Calculated properties

TaNbS in P4/nmm | GGA-PBE | net magnetization: 0.0 Bohr magnetons per atom